Simulation summary

According to ωB97M-V//r2SCAN+rVV10 with a CCSD(T) cluster correction, the reaction F* + H* → HF(g) (recombinative desorption) at the two atoms of one dimer (Ge-F and Ge-H) on otherwise H-terminated Si(001)-(2×1) (2.36 nm² cell) (remark: not checked against measurements) has a reaction energy (to the separated products) of 1.79 eV, a reaction energy (to the adsorbed products, before desorption) of 1.56 eV and a desorption energy of the gaseous product of 0.22 eV.
At the r2SCAN+rVV10 level, hexafluorobutadiene adsorbed on bare AlN(10-10) (coverage 1.08 per nm², reacted: split into 3 × F (on Al) and C4F3 (on Al and N), 3 C-F bonds opened) (remark: not checked against measurements; other products may be lower) shows a reactive adsorption energy from the gas (negative if exothermic) of -9.69 eV.
According to r2SCAN+rVV10//rev-vdW-DF2, cyclo[C(C(C)(CH<sub>3</sub>))CCC(CH<sub>2</sub>)CHCH](ads) + O(ads) → cyclo[C(C(C)(CH<sub>3</sub>))CCC(CH)CHCH](ads) + OH(ads) on Ru(0001) (remark: the same calculation in rev-vdW-DF2 missed its lab check) has an activation barrier from the separately adsorbed reactants of 1.83 eV.
At the r2SCAN level, the asymmetric 65° grain boundary (5 -2 11)/(-6 -1 9) in D022 Al3Ti (remark: without spin, though a magnetic state lies lower) shows a radius of the largest interstitial hole, to the nearest nucleus of 2.13 Å.
At the HSE06 on r2SCAN geometries level, an O atom (bonded to 3 In and 1 Zn; 2.87 Å from the defect) at interstitial H (charge +1; as a hydroxyl; nearest metals Ga at 2.3 Å, Zn at 2.5 Å, In at 2.7 Å, Ga at 2.7 Å and Zn at 2.8 Å) in amorphous In-Ga-Zn oxide (In:Ga:Zn = 2:1:1) (remark: such values missed their lab check; a learned potential made the glass) shows a quadrupole coupling C_Q of ¹⁷O of 2.64 MHz.
At the PBEsol level, randomly placed Al atoms on W sites in tungsten [#229] (3.0 per 100 lattice sites) shows a root-mean-square displacement of the atoms from their lattice sites of 0.02 Å and a largest principal strain against the perfect crystal at equal volume (in any cell, uncertain by up to 2 points) of 0.1 %.
At the transition-state theory with Eckart tunneling on CCSD(T)//ωB97X-D3(BJ) level, the gas-phase reaction MoF<sub>6</sub> + H<sub>2</sub>O<sub>2</sub> → Mo(OOH)F<sub>5</sub> + HF (remark: the same calculation in ωB97M-V missed its lab check on rates; its basis overbinds saddles with such heavy atoms, so the barrier is probably too low) shows a log10 of the rate constant in cm³ molecule⁻¹ s⁻¹ (100 °C, high-pressure limit) of -22.0, a log10 of the rate constant in cm³ molecule⁻¹ s⁻¹ (200 °C, high-pressure limit) of -20.3, a log10 of the rate constant in cm³ molecule⁻¹ s⁻¹ (300 °C, high-pressure limit) of -19.2 and a log10 of the rate constant in cm³ molecule⁻¹ s⁻¹ (400 °C, high-pressure limit) of -18.3.
At the rev-vdW-DF2//r2SCAN+rVV10 level, the ligand transfer F* + SiCl4 → Cl* + SiFCl3, which hands Cl to the added Al atom (originally bonded to 5 F; already with 2 Cl in place of as many F) on α-AlF<sub>3</sub>(01-12) with one extra AlF<sub>3</sub> formula unit (1.92 nm² cell) (remark: r2SCAN+rVV10 missed its lab check on barriers; a higher saddle may lie on the way; the barrier may be largely the molecule's release from another site) shows an activation barrier (from the adsorbed state) of 0.74 eV and a transition-state energy (relative to the separated reactants) of 0.23 eV.
According to DD-RSH-CAM, S on O's site in ferroelectric LiTaO3 [R3c] has a distance from the S atom to its nearest neighbour, O (charge +4) of 1.58 Å, a displacement of the S atom from the lattice site (charge +4) of 1.47 Å, a distance from the S atom to its nearest neighbour, O (charge +2) of 1.66 Å, a displacement of the S atom from the lattice site (charge +2) of 0.77 Å, a distance from the S atom to its nearest neighbour, Li (charge 0) of 2.20 Å and a displacement of the S atom from the lattice site (charge 0) of 0.40 Å.
According to r2SCAN+rVV10, the reaction O-[C3H9Si]* + MoCl5 → O-MoCl4* + [C3H9Si]Cl at a full inhibitor layer of (dimethylamino)trimethylsilane (bound by SiMe3(NMe2) + H* → SiC3H9* + C2H7N; 2.5 per nm²), less one molecule per cell, on amorphous HfO<sub>2</sub> with 6.7 OH per 100 Å² of surface (1.19 nm² cell) (remark: not checked against measurements; one patch of a glass that a learned potential made; other bonds change too) has a transition-state energy (relative to the separated reactants) of 0.18 eV, an activation barrier (from the adsorbed state) of 2.42 eV, a reaction energy (from the separated reactants to the adsorbed products) of -2.04 eV and a reaction energy (from the separated reactants to the separated products) of -1.38 eV.
At the r2SCAN+rVV10 level, hexafluorobutadiene adsorbed on hydroxylated rutile SnO2(110), with 4.7 terminal OH and 4.7 bridging OH per nm² (coverage 0.78 per nm², intact) (remark: electrons probably enter the slab's conduction band, so it's sensitive to the cell and method; a lower structure may have been missed; a bond of the surface opens) shows a nonlocal dispersion term of the adsorption energy of -0.47 eV.
At the PBEsol on r2SCAN+rVV10 geometries level, the Al(111)/wz-Al<sub>0.67</sub>Sc<sub>0.33</sub>N(0001)/Al(111) heterostructure under short-circuit conditions (8 cation planes thick, ordered alloy with zigzag chains of the rarer cation, fcc Al strained to fit the film, abrupt single-domain model, with 1/3 F added for each outermost cation at its top interface) (remark: not checked against measurements; an electrode reconstructed; such voltages were far off in lab checks, mostly with the wrong sign) shows a built-in voltage (top electron barrier minus bottom, at zero displacement field) of 0.29 V.
At the transition-state theory on r2SCAN+rVV10 level, the reaction C=C + H2O → C(OH)-CH of one molecule with one C=C bond in a-C:H with 36 at.% H (modeled as C<sub>96</sub>H<sub>54</sub>) (at one 1.37 Å bond picked for a low product, with the attacked C bonded to 1 H and 2 C, and the double bond's other C to 3 C at angles of 108° and 127° to the bond) (remark: not checked against measurements; the glass is a bond-switching model; no tunnelling or back reaction) shows a log10 of the prefactor in s⁻¹ (including the zero-point term, 900 °C) of 9.3.
At the HSE06-D3(BJ)//r2SCAN+rVV10 level, the reaction PH3(g) → PH2* + H* (dissociative adsorption) at the two atoms of one dimer (bare Si and bare Si) on clean 2×1-reconstructed Si(001) surface with one C impurity just beneath the reaction site (2.36 nm² cell) (remark: not checked against measurements; the adsorbed state is at another site) shows an adsorption energy before reaction (negative if bound) of -1.37 eV.
At the DD-r2SCAN level, Cd<sub>Ga</sub> in wurtzite gallium(III) nitride [#186] (net spin 1 μB at charge 0 and 0 μB at charge -1) shows a mass-weighted displacement ΔQ between the charge states (0/-1) of 1.44 amu^½ Å and a largest displacement of an atom between the charge states (0/-1) of 0.07 Å.
According to r2SCAN + SOC, CaPt2Ge2 [P4/nmm] (remark: not checked against measurements; the phonons aren't converged; the lattice has imaginary phonons at 295 K in one or more functionals) has a product ρλ of resistivity and mean free path (constant mean free path, along a) of 10.3 ×10⁻¹⁶ Ω m², a product ρλ of resistivity and mean free path (constant mean free path, along c) of 104 ×10⁻¹⁶ Ω m² and a product ρλ of resistivity and mean free path (constant mean free path, averaged over directions) of 14.7 ×10⁻¹⁶ Ω m².
At the r2SCAN level, an O atom (bonded to 4 In; 3.70 Å from the defect) at an O vacancy (charge +2; the missing O was bonded to 3 In and 1 Ga; nearest metals In at 2.0 Å, In at 2.2 Å, Ga at 2.8 Å, In at 2.8 Å and In at 3.5 Å) in amorphous InGaZnO<sub>4</sub> cooled from the melt at 270 K/ps (remark: not checked against measurements; a learned potential made the glass; the structure isn't a minimum in HSE06; includes a lasting rearrangement of the glass; without the cell's charged background, about 0.2 eV higher per unit of positive charge; with the core hole its sign may differ) shows an initial-state O 1s binding-energy shift (relative to its element's mean in the defect-free film) of -0.33 eV and an initial-state O 1s binding-energy shift (relative to the same atom without the defect) of -0.35 eV.
According to r2SCAN+rVV10, the etch step (*Si)2(*SiH)Si(NH2) + HBr(g) → (*Si)2SiBr(NH2) + *SiH2 (HBr breaking the Si-Si dimer bond) on (100) face of silicon in the 2×1 reconstruction, with each dimer passivated by one NH<sub>2</sub> and one H and NH<sub>2</sub> confined to one side of the row (1.18 nm² cell) has a change in the cell's outward dipole (at the transition state, from the surface before the step) of -0.42 e Å, a Hirshfeld charge of the reacting Br atom (at the transition state) of -0.21 e, a Hirshfeld charge of the reacting H atom (at the transition state) of -0.03 e and a change in the cell's outward dipole (with the products adsorbed, from the surface before the step) of -0.02 e Å.
According to r2SCAN with semicore states, a Ga atom (bonded to 5 O at 1.84 to 2.15 Å) in amorphous In-Ga-Zn-O (In:Ga:Zn = 1:4:1) (defect-free, quenched sample 2) (remark: such values missed their lab check; a learned potential made the glass) has a quadrupole coupling C_Q of ⁷¹Ga of -21.9 MHz.
According to rev-vdW-DF2, Cl adsorbed on Cu(110) (1.8 Cl atoms/nm², most stable site) has a vibrational frequency of Cl in the fixed host (lowest of three modes) of 31 cm⁻¹, a vibrational frequency of Cl in the fixed host (middle of three modes) of 129 cm⁻¹ and a vibrational frequency of Cl in the fixed host (highest of three modes) of 243 cm⁻¹.
According to HSE06-D3(BJ)//r2SCAN+rVV10, the reaction Hf(NEtMe)4 → Hf(NEtMe)3* + NEtMe* (Hf(NEtMe)4 = tetrakis(ethylmethylamido)hafnium) on amorphous Ta2O5 with 4.7 OH per nm² (1.27 nm² cell) (remark: not checked against measurements; one patch of a glass that a learned potential made; other bonds change too; the slab has a lower form) has a reaction energy (from the separated reactants to the adsorbed products, with the surface annealed) of -1.95 eV.
At the harmonic transition-state theory on r2SCAN+rVV10//rev-vdW-DF2 level, N<sub>2</sub>H<sub>4</sub>(ad) → 2 NH<sub>2</sub>(ad) on Rh(111) (CH<sub>2</sub>CHCH<sub>2</sub> precoverage: 3.0 nm⁻²) (1.01 nm² cell) (remark: the same calculation in rev-vdW-DF2 missed its lab check on clean surfaces' barriers; the slab's lower magnetic state isn't used) shows a log10 of the forward rate constant in s⁻¹ (200 °C) of 8.8, a log10 of the forward rate constant in s⁻¹ (300 °C) of 9.4, a log10 of the forward rate constant in s⁻¹ (400 °C) of 9.9 and a log10 of the backward rate constant in s⁻¹ (300 °C, per site at unit coverages) of -4.4.
According to r2SCAN on r2SCAN+rVV10 geometries, reacted SiCl4 (split into Si (on N) and 4 × Cl (on Ta)) on TaN(100) (cubic, clean, distorted) (coverage 0.65 per nm²) (remark: the thin slab distorts; the surface is metastable, as it has a lower form; other products may be lower) has a work function with the adsorbate of 4.28 eV.
At the ωB97M-V/C-PCM//B3LYP-D4 level, the aqueous reaction Si(OH)(CH3)(SiH3)2 + H2O → Si(OH)2(CH3)(SiH3) + SiH4 (undissociated molecules at 1 mol/L in pure water, no explicit solvent) (remark: checked against only a few measurements) shows a Gibbs energy of reaction at 25 °C of -121.1 kJ/mol.
At the transition-state theory on optB88-vdW//r2SCAN+rVV10 level, Mo(CO)6 adsorbed on a full inhibitor layer of benzotriazole (bound by benzotriazole → C6H5N3*; 2.0 per nm²), less one molecule per cell, on bare Mo(110) surface (1.54 nm² cell, gas at 10 Pa) (remark: not checked against measurements; the adsorbed molecule has taken so much charge that it has all but reacted; with estimated vibrations) shows a log10 of the equilibrium fractional coverage by the intact molecule, ignoring reactions (250 °C) of 0.0.
At the HSE06 ΔSCF on r2SCAN+rVV10 geometries level, a surface Zr atom (bonded to 6 O, and to O of the adsorbate; 1.4 Å below the adsorbate-free surface's top heavy atom) beside intact adsorbed MoO2Cl2 on bare m-ZrO<sub>2</sub>(-111) surface (coverage 0.75 per nm²) (remark: its lab check passed, but had no case like this; at best metastable, as a reacted form is lower; less sure for a transition metal in a compound) shows a core-level Zr 3d5/2 binding-energy shift (relative to the substrate's own line) of -0.06 eV.
According to r2SCAN+rVV10, the band of the bend of OH bonded to Si (mixed with the skeletal bend at CH bonded to two C and Hf; Si-O stretch of OH bonded to Si; the lower in wavenumber of 2 such; one mode per cell) at the reacting site after the step O-H* + Hf(MeCp)2Me(OMe) → O-Hf(MeCp)2(OMe)* + CH4 on hydroxylated (101) face of α-cristobalite SiO<sub>2</sub> with 4.9 OH nm⁻² present as single silanols (1.6 nm² cell) (remark: the product may have lower forms) has a share of the named motion in the band of 33 %.
At the harmonic transition-state theory on optB88-vdW//rev-vdW-DF2 level, cleavage of CCCCC* into CCC* and C2* on δ-Ni<sub>2</sub>Si(100) terminated by Ni (axis convention b < a < c) (remark: the same calculation in rev-vdW-DF2 missed its lab check on barriers; the surface itself rearranges) shows a log10 of the forward rate constant in s⁻¹ (200 °C) of -5.3, a log10 of the forward rate constant in s⁻¹ (300 °C) of -2.3, a log10 of the forward rate constant in s⁻¹ (400 °C) of -0.1 and a log10 of the backward rate constant in s⁻¹ (300 °C, per site at unit coverages) of 2.2.
According to r2SCAN-D4//ωB97X-D3(BJ), the gas-phase formation of Ta(CH<sub>3</sub>)<sub>2</sub>Cl<sub>3</sub> and SiH<sub>2</sub>ClCH<sub>3</sub> from Ta(CH<sub>3</sub>)<sub>3</sub>Cl<sub>2</sub> and SiH<sub>2</sub>Cl<sub>2</sub> via ligand exchange (remark: not checked against measurements) has a reaction enthalpy at 298 K of -70.4 kJ/mol.
According to r2SCAN+rVV10, one Ne atom in amorphous Al2O3 (at one cell's lowest site, centred 2.34 Å from the nearest atom of the undisturbed glass, closest contact Ne to Al 2.38 Å, at rest) (remark: a learned potential made the glass) has a Bader charge of Ne of -0.05 e, a largest displacement of an atom of the glass of 0.09 Å and a strain energy of the glass of 0.07 eV.
According to r2SCAN+rVV10 on rev-vdW-DF2 geometries, an ordered monolayer of the thiol C11H24OS (R-SH → RS* + H*, R = 11-hydroxyundecyl, H* on a surface anion) on uncoated Cu<sub>2</sub>O(111) substrate (4.84 molecules per nm², 3 per cell) (remark: this kind of calculation missed its lab check; such changes were mostly too negative; a non-stoichiometric surface may be more stable; the molecules pull a cation off the surface, and may etch it) has a change in work function on coating (the step in the vacuum level, with no band bending) of -0.61 eV.
According to LAK on r2SCAN geometries, an O atom (bonded to 4 In at 2.12 to 2.31 Å) in amorphous In-Ga-Zn-O (In:Ga:Zn = 4:1:1) (defect-free, quenched sample 1) (remark: such values missed their lab check; a learned potential made the glass) has a quadrupole coupling C_Q of ¹⁷O of 2.65 MHz.